DFT results

## Ni2CuO3 in Cmcm
r2SCAN results
magnetization M: 0.0 μB/atom

## CeLi3As2 in P-3m1
r2SCAN results
atomic volume: 19 A^3/atom

## Li2TiO3 (lithium metatitanate) in P4/nmm
r2SCAN results
magnetization M: 0.0 μB/atom

## Eu2BrClF2 in P4mm
r2SCAN+U, with Eu²⁺ and U = 5 eV results
lowest empty 4f level in r2SCAN+U: 12.9 eV
energy position of the topmost occupied 4f state from r²SCAN+U: 2.2 eV

## Ba2La2Ag3O8 in I4/mmm
r2SCAN results
formation enthalpy: -2.1 eV atom⁻¹

## ScSiTe3 in R-3
r2SCAN+rVV10 results
incompressibility: 26 GPa

## MnNiF4 in Pmc21
r2SCAN+U results
magnetization M: 0.5 μB/atom

## Mn3CrO6 in C2/m
r2SCAN+U results
atomic volume: 11 A^3/atom

## Cs3GeF5 in Pm
r2SCAN results
formation enthalpy: -2.7 eV atom⁻¹

## LuCs3Cl6 in P21/c
r2SCAN results
atomic volume: 38 A^3/atom

## Al2PdS4 in Fddd
r2SCAN results
calculated band gap: 1.9 eV

## K2TlTaTe4 in I-42m
r2SCAN+rVV10 results
formation enthalpy: -0.7 eV atom⁻¹